At the r2SCAN level, Pd6HfY (P6_3/mmc) shows an enthalpy of formation of -0.87 eV per atom.